[DFT (PBEsol)] HfZrTiTe6 (P3m1) (remark: doubtful: it includes the strain energy of another functional's geometry): energy of formation = -0.77 eV per atom
[SCAN+rVV10] HfPt3S8 (P-3m1): energy of formation = -0.90 eV per atom